Simulation summary

compound  symmetry  system  method  remark  result
InP  F-43m  Ga_In at the P core of the 90° Shockley partial dislocation, Burgers vector 1/6⟨112⟩, line along ⟨110⟩, glide plane (111), core structure: glide set, with the double-period reconstruction, one defect per 16.7 Å of line  HSE06 on r2SCAN geometries  the same calculation in r2SCAN missed its lab check in Si  segregation energy to the dislocation for charge state 0, sign chosen so that positive means attraction 0.19 eV
reaction SiH3CH3* → CH3* + SiH3* on Si-terminated TaSi2(10-12) whose surface already holds 7.9 CH3O per nm²  -  1.53 nm² cell  optB88-vdW//rev-vdW-DF2  the same calculation in rev-vdW-DF2 missed its lab check on clean surfaces' barriers; the surface itself rearranges; the layer rearranges into a lower form than its reference; an adsorbed state may be short-lived; it may split as it lands; the layer has a lower arrangement that the search missed; the barrier may be too high, as the path starts above the reactants' lowest state; counts from the reactant's rearranged layer; the top may be too high, as its layer is in a higher form than the reactant's; the search may have missed a lower arrangement of the layer; may include a further rebuilding of the surface  ETS − EIS, with the adsorbed reactant as initial state 3.75 eV
elementary step HCOOH* → HCOO* + H* on N(CH3)2-covered Mo(110) with 4.5 preadsorbed N(CH3)2 per nm²  -  1.12 nm² cell  harmonic transition-state theory on rev-vdW-DF2  this method missed its lab check on clean surfaces' barriers; the layer rearranges into a higher form than its reference, and a lower one may exist; an adsorbed state may be short-lived; the barrier may be too high, as the path starts above the reactants' lowest state  log10 of the backward rate constant in site⁻¹ s⁻¹ at 300 °C and unit coverages 0.2
quartz (SiO2)  P3_221  C dopant on an O site next to a N dopant on an O site, in its lowest form at each charge  hybrid DFT (HSE06)  not checked against measurements  charge-state transition level (+1/0) referenced to the VBM 3.42 eV
BaTiO3 perovskite (1 Y replacing Ti, 1 H interstitial, 8-f.u. cell)  -  lowest arrangement found, stress-free, space group P1, pseudocubic axes a ≤ b ≤ c, single domain at 0 K and fixed strain  DFT (LDA)  the same calculation in r2SCAN+rVV10 missed its lab check; the cell is polar, so this may be a frozen ferroelectric's response  isotropic average of the static dielectric tensor 48.5; static κ along the a axis 77.3; static εr along b 41.5; static permittivity parallel to the c axis 26.7
bare Cu(100)  -  surface Cu atom (bonded to 8 Cu, and to C of the adsorbate; 0.1 Å above the adsorbate-free surface's top heavy atom; one of 2 alike) beside the adsorbed product of the step AlMe3 → AlMe2* + Me*, coverage 0.99 per nm²  r2SCAN ΔSCF on r2SCAN+rVV10 geometries  its lab check passed, but had no case like this; the product may have lower forms  Cu 2p3/2 binding energy (referenced to the Fermi level, calibrated to one measured line) 932.55 eV; Cu 2p3/2 core-level shift with respect to the substrate line -0.25 eV; initial-state term of ΔEB(Cu 2p3/2) relative to the substrate line -0.34 eV; final-state contribution to the Cu 2p3/2 core-level shift relative to the substrate peak 0.09 eV
amorphous In-Ga-Zn oxide (In:Ga:Zn = 3:1:1)  -  O atom (bonded to 4 In; 3.78 Å from the defect) at an O vacancy with one H 2.9 Å away (charge -1; as H on metal; the missing O was bonded to 2 In, 1 Ga and 1 Zn; the metals nearest to the vacant site are In at 1.4 Å, Ga at 1.7 Å, In at 2.5 Å, Zn at 2.5 Å and In at 3.6 Å)  LAK on r2SCAN geometries  such values missed their lab check; a learned potential made the glass; metals trap two of the electrons, and in HSE06 such forms are almost never as stable as charge +1  oxygen-17 quadrupolar coupling C_Q 2.05 MHz
HfSiO4  I4_1/amd  vanadium dopant on a Hf site, in its lowest form at each charge  DD-r2SCAN  not checked against measurements  ΔV_rel (q = -2, EF = EV) 5.4 Å^3; charge-state -2 relaxation volume, Fermi level pinned to the conduction band edge -2.4 Å^3